Calculations on aurostibite (gold diantimonide) with PBE (remark: without LO-TO splitting) yield a highest Γ-point phonon frequency of 152 cm⁻¹.
Calculations on orthorhombic TiSnTe4 (Imma) with MACE-MPA-0 (machine-learned potential) yield a G_H of 7.53 GPa and a modulus of elasticity (Hill average) of 20.00 GPa.
With PET-OMat-S (machine-learned potential), we obtain for cubic Y3InC (Pm-3m) (+2.4% biaxial strain in the (110) plane) a total energy per atom referenced to zero strain of 14.71 meV per atom and an avg. in-plane stress (+ = tension) of 3.981 GPa.
Calculations on orthorhombic Cs2Au2Br5Cl (Fmm2) (+1.5% biaxial strain in the (001) plane) with HSE06@PBE yield a calculated bandgap energy of 1.46 eV.